zinc-blende CdSe (space group F-43m, no. 216), Pt$_{\mathrm{Cd}}$, 1/16 substitution / mBEEF (remark: doubtful: it includes the strain energy of another functional's geometry) / substitution energy E$_{sub}$ 3.12 eV
CdCu$_{2}$GeS$_{3}$Se (space group Cm, no. 8) / mBEEF / conduction-band effective mass 0.14 m₀
SnCrO$_{2}$ (space group P6$_{3}$/mmc, no. 194), Pb$_{\mathrm{Sn}}$, 1/8 substitution / hybrid DFT (HSE06) (remark: doubtful: it includes the strain energy of another functional's geometry) / substitution energy E$_{sub}$ 0.34 eV
IrY$_{2}$Si$_{2}$ (space group P4/mbm, no. 127), (100) surface plane, film 9.7 angstroms in thickness / r2SCAN+SOC / density of states within about 0.2 eV of the Fermi energy 0.614 states/eV per atom
ZnTi$_{2}$N MAX phase, Hg$_{\mathrm{Zn}}$, 25% Hg substitution / mBEEF / density of states within about 0.4 eV of the Fermi energy 0.491 states/eV per atom
TaHfC$_{2}$ (space group P4/nmm, no. 129), (110) surface plane, film 11.3 angstroms in thickness / DFT-LDA / electron work function 3.64 eV
SnAg$_{2}$Se$_{3}$ (space group Imm2, no. 44), (010) surface plane, film 12.6 angstroms in thickness / DFT (r2SCAN) / surface formation energy 0.21 J/m²
Rb2SrCaAs2 (space group P-4m2) / DFT (r2SCAN) / lattice parameter a 5.299 angstrom / unit cell dimension c 7.981 angstrom
MgSbSe2I (space group C2/m), (100) surface, 6.6 Å film / HSEsol / CBM depth below vacuum 4.51 eV
Bi$_{4}$PdRh (space group P4/mmm, no. 123) / r2SCAN-L / density of states within about 0.4 eV of the Fermi energy 0.542 states/eV per atom
YLaAsSb (space group R3m, no. 160), (11-20) surface plane, film 8.6 angstroms in thickness / AM05 / electron work function 3.36 eV
Zn$_{5}$Se$_{3}$Te$_{2}$ (space group R3m, no. 160), (11-20) surface plane, film 8.2 angstroms in thickness / PET-OMat-S+D3(BJ) (machine-learned potential) / surface formation energy 0.45 J/m²